First-principles data

compound	space group	case	method	remark	result
platinum palladium nickel silicide PtPdNi$_2$Si$_2$	P3m1	(11$\bar{2}$0)-oriented surface, t$_{film}$ = 7.7 Å	r2SCAN	-	density of states within about 0.2 eV of the Fermi level 0.481 states/eV per atom
zirconium titanium cobalt silicide ZrTiCoSi$_2$	I$\bar{4}$m2	(100)-oriented surface, t$_{film}$ = 5.7 Å	PBE	-	density of states within about 0.2 eV of the Fermi level 0.846 states/eV per atom; spin polarisation near the Fermi level -3.74 %; largest spin moment on one atom 0.549 μB
Sc$_5$N$_4$P	I4/m	(001)-oriented surface, t$_{film}$ = 9.5 Å	PBEsol	doubtful	density of states within about 0.2 eV of the Fermi level 0.023 states/eV per atom
La-Sc compound La$_3$Sc	Imm2	(100)-oriented surface, t$_{film}$ = 3.6 Å	r2SCAN	-	density of states within about 0.2 eV of the Fermi level 2.419 states/eV per atom